{"compound": "a-GaZnO (Ga:Zn = 1:5)", "system": "O atom (bonded to 4 Zn; 3.51 Å from the defect) at an O vacancy (charge 0; the missing O was bonded to 4 Zn; nearest metals Zn at 1.5 Å, Zn at 1.5 Å, Zn at 1.9 Å, Zn at 2.4 Å and Zn at 3.4 Å)", "method": "HSE06 on r2SCAN geometries", "remark": "such values missed their lab check; a learned potential made the glass", "quadrupole coupling C_Q of ¹⁷O [MHz]": 3.23}
{"compound": "single-layer MoS₂", "system": "one impact of a neutral 50 eV Ar atom, incidence angle 75° from the surface normal, impact parameters 1.18 and 0.63 Å to two top-layer S atoms, slab at 0 K", "method": "r2SCAN molecular dynamics", "remark": "one trajectory, not a mean", "greatest depth of the Ar (below the host's highest atom, negative above it) [Å]": -1.71, "closest approach of the projectile to any S atom [Å]": 1.88, "greatest recoil energy of any of the slab's S atoms [eV]": 2.40, "greatest recoil energy of any of the slab's Mo atoms [eV]": 0.88}
{"compound": "antipolar Pbca phase of Hf₀.₂₅Zr₀.₇₅O₂ with Sc substituted on 12.5% of the cation sites and 3.12% of the O sites vacant for charge compensation", "system": "unstressed, disorder represented by a single Zr₂₁Hf₇Sc₄O₆₂ quasirandom cell", "method": "r2SCAN+rVV10", "mean Bader charge of Sc [e]": 2.12, "mean Bader charge of Zr [e]": 2.68, "mean Bader charge of Hf [e]": 2.72, "mean Bader charge of O [e]": -1.35}
{"compound": "rearranged form of bare monoclinic HfO2(001), then modified (O replaced by 2 F: 0.9 per nm²)", "system": "recoil ejection of HfF from the surface, kick along the outward normal to the group HfF as a whole with ligands that it shared with its neighbours, which has 6 Hf-O and 1 F-Hf bonds to the surface and whose Hf lies 1.42 Å below the highest atom, 1.06 nm² cell at 0 K, one trajectory after a recoil of 23.85 eV, the departing fragment being the kicked atoms with any ligands that hung on them, less any that have broken away", "method": "r2SCAN molecular dynamics", "magnetic moment within the departing fragment's atomic spheres (at 100.01 fs) [μB]": 0.00, "magnetic moment within the departing fragment's atomic spheres (at 122.41 fs) [μB]": 0.00, "magnetic moment within the departing fragment's atomic spheres (at 149.62 fs) [μB]": 0.00, "magnetic moment within the departing fragment's atomic spheres (at 179.3 fs) [μB]": 0.00, "magnetic moment within the departing fragment's atomic spheres (at 211.15 fs) [μB]": 0.00, "magnetic moment within the departing fragment's atomic spheres (at 259.93 fs) [μB]": 0.00}
{"compound": "InF₃(01-12) facet", "system": "ligand transfer F* + B(CH3)3 → CH3* + BF(CH3)2, which hands CH3 to a top In atom (originally bonded to 6 F), simulation cell with a 1.17 nm² cross-section parallel to the surface", "method": "r2SCAN+rVV10", "remark": "not checked against measurements", "adsorption energy before reaction (negative if bound) [eV]": -0.43, "reaction energy (from the separated reactants to the separated products) [eV]": 0.05, "reaction energy (from the separated reactants to the adsorbed products, before desorption) [eV]": -0.73, "desorption energy of the gaseous product [eV]": 0.78}
{"compound": "the reaction Al(EtCp)(CH3)* → Al(EtCp)* + CH3* on Al-terminated NiAl(100)", "method": "RPBE//rev-vdW-DF2", "remark": "an adsorbate's ring lies on the surface, and has nearly left its metal", "activation barrier from the adsorbed reactant [eV]": 0.88}
{"compound": "unpassivated Co(0001) surface", "system": "reaction F* + SiMe3* → SiMe3F (ligand's removal by a reducing agent's fragment; following SiMe3F → SiMe3* + F*; the grafted Si is bonded to three Co of the surface), cell cross-section 0.84 nm² parallel to the surface", "method": "RPBE//r2SCAN+rVV10", "remark": "not checked against measurements; a lower path may exist; its electronic state is in doubt", "reverse barrier (from the adsorbed products) [eV]": 1.78}
{"compound": "Cl-passivated 2×1 Ge(100) surface with each dimer atom capped by a single Cl", "system": "recoil ejection of GeCl from the surface, kick 25° from the outward normal at a random open azimuth to the group GeCl as a whole, which has 3 Ge-Ge bonds to the surface and whose Ge lies 2.03 Å below the highest atom, 1.28 nm² cell at 0 K, one trajectory after a recoil of 6.356 eV, the departing fragment being the kicked atoms with any ligands that hung on them, less any that have broken away", "method": "r2SCAN molecular dynamics", "kinetic energy of the departing fragment along the normal (at 18.79 fs) [eV]": 4.38, "kinetic energy of the departing fragment along the normal (at 36.4 fs) [eV]": 3.00, "kinetic energy of the departing fragment along the normal (at 61.09 fs) [eV]": 2.01, "kinetic energy of the departing fragment along the normal (at 91.37 fs) [eV]": 1.59, "kinetic energy of the departing fragment along the normal (at 122.53 fs) [eV]": 1.28, "kinetic energy of the departing fragment along the normal (at 158.26 fs) [eV]": 0.93}
{"compound": "Si2N2O", "space_group": "Cmc21", "system": "Al on Si's site next to O on N's site, charge -1, spin 1/2, about C1 symmetry, nucleus: N with 3 Si at 1.72 to 1.75 Å, 1.75 Å from the atom with the most spin", "method": "HSE06", "remark": "this charge is never the stable one", "net p spin on the atom (in its PAW sphere) [electrons]": 0.033}
{"compound": "bixbyite scandium oxide", "system": "Mg–N defect pair (Mg(Sc)–N(O)), charge state +3, C1 symmetry", "method": "r²SCAN", "mean distance from N to 2 O neighbours (for the defect's N) [Å]": 1.364, "mean distance from Mg to 3 O neighbours (for the defect's Mg) [Å]": 2.000, "net spin moment [μB]": 1}
{"compound": "amorphous Si3N4 with 4.3 F and 4.3 NH per nm²", "system": "etch step (*N)3SiF + FNO(g) → (*N)2SiF2 + *N(NO) (FNO breaking the Si-N back bond), at the Si that starts bonded to F at 1.58, N at 1.73, N at 1.77 and N at 1.80 Å, whose 1.77 Å bond breaks, 1.16 nm² cell", "method": "HSE06-D3(BJ)//r2SCAN+rVV10", "remark": "not checked against measurements; its edge-sharing tetrahedra may be unusually reactive; one patch of a glass that a learned potential made; one site of one small amorphous model; the surface is metastable, as it has a lower form", "reaction energy (from the separated reactants to the product) [eV]": -1.25}
{"compound": "tetragonal SrTiO3", "space_group": "I4/mcm", "system": "Rh on Ti's site, net spin 3 μB at charge +2 and 2 μB at charge +1", "method": "DD-r2SCAN", "remark": "the carrier changes its orbital on the way; depends on the cell's size; may include a distortion of the host itself; from an extrapolated curve; such barriers missed their lab check, and real ones can be far lower", "classical capture barrier from the configuration-coordinate curves (electron capture at charge +2) [eV]": 1.53}
{"compound": "hydroxylated bixbyite In2O3(111), with 3.4 bridging OH per nm²", "system": "surface O atom (bonded to 3 In, and to Ga of the adsorbate; 0.4 Å below the adsorbate-free surface's top heavy atom) beside the adsorbed product of the step O-H* + GaEt3 → O-GaEt2* + C2H6, coverage 0.56 per nm²", "method": "PBEsol ΔSCF on r2SCAN+rVV10 geometries", "remark": "its lab check passed, but had no case like this; the product may have lower forms", "core-level O 1s binding energy (from the vacuum level of the adsorbate-free surface, calibrated to one measured line) [eV]": 534.30, "core-level O 1s binding-energy shift (relative to the substrate's own line) [eV]": 0.25}
{"compound": "reaction Ir(CH2CHCHCH2)Cp(g) + 2/11 (CH3)3CNH2(g) → Ir(s) + CpH(g) + 25/22 CH2CHCHCH2(g) + 2/11 HCN(g)", "method": "RPBE//rev-vdW-DF2", "remark": "this method missed its lab check, putting depositions too far uphill", "electronic reaction energy [eV]": 0.02, "reaction free energy with each gas at 1 bar (200 °C) [eV]": -1.08, "reaction free energy with each gas at 1 bar (300 °C) [eV]": -1.29, "reaction free energy with each gas at 1 bar (400 °C) [eV]": -1.50}
{"compound": "vacant Si site near the boundary between Si₄O₅N₂ and a Si(001) substrate", "system": "in Si, 3.4 Å from interface 1, site coordinated by 4 Si, EF at the Si VBM, chemical potential referenced to Si", "method": "HISS", "remark": "one site in one model; the defect moves or rebonds away from this site; not checked against measurements", "formation energy (charge -3) [eV]": 8.97}
{"compound": "N3≡Ga• + OH near the polar-face Si₃N₄/GaN interface", "system": "at a depth of 0.6 Å in GaN, measured from interface 1 between its Ga face (0001) and Si₃N₄", "method": "r²SCAN", "remark": "one site in one model; the site was built around H, so may be tight; a lower structure may be missing; its depth differs with its charge; not checked against measurements", "passivation reaction energy (negative if exothermic) exchanging atoms with O2 molecules and H2 molecules (Fermi level at mid-gap of GaN) [eV]": -3.32, "passivation reaction energy (negative if exothermic) from H2O, releasing 1/2 H2 (Fermi level at mid-gap of GaN) [eV]": -0.84}
{"compound": "polar orthorhombic (Pca21) HfO2 with Y on 12.5% of the cation sites and compensating vacancies on 3.12% of the O sites", "system": "(111) film at 0% biaxial strain, one quasi-random Hf28Y4O62 cell", "method": "r2SCAN+rVV10", "mean polar displacement of the anions from their fluorite sites [Å]": 0.239}
{"compound": "Y on Hf's site in a stack of monoclinic HfO₂(010) between TiN(001) electrodes with 3.7 more O per nm²", "system": "site 2.8 Å from the electrode's outer plane (interface 1), 6 O neighbours, 9.4×10¹³ /cm²", "method": "r²SCAN", "remark": "one site in one model; not checked against measurements", "formation energy at the electrode's Fermi level (against hcp Y and hcp Hf) [eV]": -0.36}
{"compound": "C on O's site with added H near the interface of amorphous HfO2 on amorphous In3GaZn2O8", "system": "2.5 Å into the amorphous In3GaZn2O8 from interface 1", "method": "HISS", "remark": "one site in one model; a metastable level in HSE06; the glass itself may hold the carrier; the same calculation in HSE06 missed its lab check", "transition level above valence band of amorphous In3GaZn2O8 (0/-1) [eV]": 2.22}
{"compound": "MFM capacitor at V = 0 (film: Pca21 HfO₂ (111), both electrodes: Ru (0001))", "system": "6 cation planes thick, hcp Ru strained to fit the film, abrupt single-domain model, polarization counted from cubic fluorite, with 1 O removed for each outermost cation at its top interface, polarized toward the top interface", "method": "HSE06 band edges on the r2SCAN+rVV10 line-up", "remark": "this method missed its lab check", "electron barrier (interface that the polarization points away from) [eV]": 2.40, "electron barrier (interface that the polarization points toward) [eV]": 2.01, "hole barrier (interface that the polarization points away from) [eV]": 3.68, "hole barrier (interface that the polarization points toward) [eV]": 4.06}
{"compound": "In–O bond cleavage in In(OH)₂(H₂O)-OIn(OH)₂(H₂O) (a cluster model of In₂O₃) by HF in aqueous solution", "system": "plus 3 explicit H2O, etchant conc. 1 M, route beginning with attachment of the incoming group to the metal", "method": "ωB97M-V/SMD//B3LYP-D4", "remark": "this method missed its lab check; the metal has fewer neighbors than in many solids, so may react far more easily than its film; the metal may hold too few waters; ωB97M-V's barriers on metals are below measured ones; forms with a further bridge, which can be much lower, were left out", "Gibbs energy barrier at 25 °C (largest rise from the reactants or any minimum reached first) [kJ/mol]": 38.4, "log10 of the Eyring rate per bond in s⁻¹ (25 °C, 1 mol/L of etchant)": 6.1}
{"compound": "amorphous 2:1:1 indium-gallium-zinc oxide", "system": "In atom (with a share of the trapped electrons; neighbours O at 2.13, 2.16, 2.24 and 2.28 Å; nearest metal Zn at 2.85 Å; 1.81 Å from the defect) at an O vacancy (charge 0; the missing O was bonded to 3 In and 1 Zn; nearest metals In at 1.8 Å, Zn at 2.1 Å, In at 2.3 Å, In at 2.3 Å and Ga at 3.3 Å)", "method": "LAK on r2SCAN geometries", "remark": "such values missed their lab check, which had only other elements; a learned potential made the glass", "quadrupole coupling C_Q of ¹¹⁵In [MHz]": -357, "field-gradient asymmetry η": 0.41}
{"compound": "uncovered (110) face of molybdenum", "system": "band of the symmetric C-H stretch of CH3 bonded to C (2 modes per cell) at the reacting site after the step AlMe2(OiPr) → AlMe(OiPr)* + Me*, cell covering 1.1 square nanometres", "method": "rev-vdW-DF2", "remark": "not checked against measurements; the product may have lower forms", "infrared intensity (per cell, field normal to the surface) [km/mol]": 3.2}
{"compound": "cuprite (cuprous oxide)", "system": "Na substitutional on Cu, most stable configuration of each charge state", "method": "r²SCAN", "remark": "not checked against measurements", "lowest principal value of the elastic dipole (positive if it expands the crystal) (charge 0) [eV]": 5.5, "middle principal value of the elastic dipole (positive if it expands the crystal) (charge 0) [eV]": 5.5, "highest principal value of the elastic dipole (positive if it expands the crystal) (charge 0) [eV]": 7.0}
{"compound": "amorphous 5:1:6 indium-gallium-zinc oxide", "system": "O atom (bonded to 1 In and 3 Zn; 3.62 Å from the defect) at interstitial H (charge -1; as a hydroxyl; nearest metals Zn at 2.5 Å, Zn at 2.6 Å, Ga at 2.7 Å, In at 2.7 Å and In at 2.8 Å)", "method": "r²SCAN", "remark": "such values missed their lab check; a learned potential made the glass; it may ionize in a larger cell; metals trap two of the electrons, and in HSE06 such forms are almost never as stable as charge +1; includes a lasting rearrangement of the glass", "quadrupole coupling C_Q of ¹⁷O [MHz]": -2.56, "field-gradient asymmetry η": 0.78}
{"compound": "zircon (ZrSiO₄)", "system": "La substitutional on Zr, total spin moment of 2 μB in the +1 charge state and 1 μB in the 0 charge state", "method": "DD-r2SCAN", "remark": "such values missed their lab check", "vertical emission energy if radiative (electron capture at charge +1) [eV]": 5.52, "vertical photoionization energy (hole release from charge +1) [eV]": 2.16}
{"compound": "4H-silicon carbide", "system": "As interstitial, 4H polytype, neutral, 1 unpaired electron, direction-averaged", "method": "PBEsol (partly with r2SCAN force constants) + T-matrix and Boltzmann transport", "remark": "the same calculation in r2SCAN missed its lab check; leaves out scattering by the defect's spin or reorientation; from a small supercell, whose images affect the defect strongly; rough, as a distortion around the defect is nearly unstable", "lattice thermal conductivity at 300 K (1e17 defects/cm³) [W/(m K)]": 420, "lattice thermal conductivity at 300 K (1e18 defects/cm³) [W/(m K)]": 382, "lattice thermal conductivity at 300 K (1e19 defects/cm³) [W/(m K)]": 267, "lattice thermal conductivity at 300 K (1e20 defects/cm³) [W/(m K)]": 127}
{"compound": "carbon on the oxygen site with added hydrogen near the interface of a-Al₂O₃ on a-InGaZnO₄", "system": "a-InGaZnO₄ side of interface 2, d = 0.1 Å", "method": "TASK", "remark": "one site in one model; a metastable level in HSE06; the glass itself may hold the carrier; the passivant doesn't stay bonded at the defect; its depth differs with its charge; the same calculation in HSE06 missed its lab check", "transition level above valence band of amorphous InGaZnO4 (+1/0) [eV]": 1.69}
{"compound": "SiCl₄ adsorbed on a Ni/Si-terminated NiSi(111) slab already carrying 1.3 iPr-amd per nm²", "system": "1.54 nm² cell, iPr-amd: N,N'-diisopropylacetamidinate", "method": "RPBE//rev-vdW-DF2", "remark": "the same calculation in rev-vdW-DF2 missed its lab check on clean surfaces; the clean surface's cell may differ in width", "change in adsorption energy from the clean surface (positive if weaker) [eV]": -0.08}
{"compound": "bromine-passivated silicon (001) surface with 2×1 periodicity", "system": "neutral S atom on Si's site, cell cross-section 2.36 nm² parallel to the surface", "method": "r2SCAN+rVV10", "remark": "this method missed its lab check", "segregation energy from the ninth atomic layer to the third atomic layer (between the dimer rows) (negative if favourable) [eV]": 0.14, "segregation energy from the ninth atomic layer to the fourth atomic layer (between the dimer rows) (negative if favourable) [eV]": 0.04, "segregation energy from the ninth atomic layer to the fourth atomic layer (under a dimer row) (negative if favourable) [eV]": -0.11, "segregation energy from the ninth atomic layer to the sixth atomic layer (negative if favourable) [eV]": -0.01, "segregation energy from the ninth atomic layer to the top atomic layer, with that site's Br gone to the gas as ½ Br2 (negative if favourable) [eV]": -0.03}
{"compound": "O vacancy with added N near the amorphous SiO₂/amorphous InGaZnO₄ interface", "system": "a-InGaZnO₄ side of interface 1, d = 0.8 Å", "method": "HSE06", "remark": "one site in one model; shallow levels aren't counted; includes a wider rearrangement of the stack; a more oxidized form may be more stable", "stable charge with the Fermi level at the VBM of amorphous InGaZnO4 [e]": 5}
{"compound": "rhodium (Rh)", "space_group": "#225", "system": "brittle cleavage on a (111) plane containing an interstitial hydrogen layer, H areal density 31.98 nm⁻², i.e. 2 per 2D primitive cell, uncharged cell, interlayer spacing 2.19 Å at the cut", "method": "r²SCAN", "remark": "the guests' form in the crystal is probably only metastable", "traction (at a rigid opening of 0.25 Å) [GPa]": 18.9, "traction (at a rigid opening of 0.45 Å) [GPa]": 21.8, "traction (at a rigid opening of 0.65 Å) [GPa]": 20.1, "traction (at a rigid opening of 0.9 Å) [GPa]": 15.5, "traction (at a rigid opening of 1.4 Å) [GPa]": 7.83, "traction (at a rigid opening of 2.2 Å) [GPa]": 2.51}